Simulation summary

Within vdW-DF-C09, NbWC in P3m1 (+0.5% uniaxial strain along [11-20]) is found to have a density of states within about 0.2 eV of the Fermi level of 0.364 states/eV per atom, a mean Fermi velocity of 6.280 10⁵ m/s, an energy relative to the unstrained cell of 0.438 meV/atom and a uniaxial stress, positive in tension of 2.169 GPa.
Within PBE, CoNiGeSi in P2₁ (+3% uniaxial strain along [010], other dimensions held) is found to have a density of states within about 0.2 eV of the Fermi level of 0.481 states/eV per atom.
RhCu₅Al₂ in R3̄m was studied in rev-vdW-DF2, where its density of states within about 0.2 eV of the Fermi level equals 0.308 states/eV per atom.
OsIrS4 in P2/m was studied in r²SCAN, where its density of states within about 0.2 eV of the Fermi level equals 0.846 states/eV per atom.
Ti₃NbB₄ in Pm (-3.6% biaxial strain in the (010) plane, other dimensions held) was studied in PBE, where its density of states within about 0.2 eV of the Fermi level equals 0.444 states/eV per atom, its energy relative to the unstrained cell equals 53.19 meV/atom and its mean in-plane stress, positive in tension equals -23.45 GPa.
TaMoSe₄ in P6̄m2 was studied in LAK, where its density of states within about 0.2 eV of the Fermi level equals 0.397 states/eV per atom.
Within LDA, TaNb₄CN₄ in Amm2 is found to have a density of states within about 0.2 eV of the Fermi level of 0.334 states/eV per atom.
Within SCAN, HgTi₃ in Pm3̄m is found to have a density of states within about 0.2 eV of the Fermi level of 1.251 states/eV per atom.
Within WC, FePtPdNi in Pmmm is found to have a density of states within about 0.2 eV of the Fermi level of 0.878 states/eV per atom, a mean Fermi velocity of 3.208 10⁵ m/s, a spin polarisation near the Fermi level of -54.70 % and a largest spin moment on one atom of 3.080 μB.
Within PBEsol, TiTa in R3̄m is found to have a density of states within about 0.2 eV of the Fermi level of 1.547 states/eV per atom and a mean Fermi velocity of 4.029 10⁵ m/s.
Within PBE, RbBiO3 in Pm-3m (-2.4% uniaxial strain along [110], other dimensions held) (remark: doubtful) is found to have a density of states within about 0.2 eV of the Fermi level of 0.513 states/eV per atom.
NbCo₂Al in P4/mmm was studied in RPBE, where its density of states within about 0.2 eV of the Fermi level equals 0.736 states/eV per atom and its mean Fermi velocity equals 3.830 10⁵ m/s.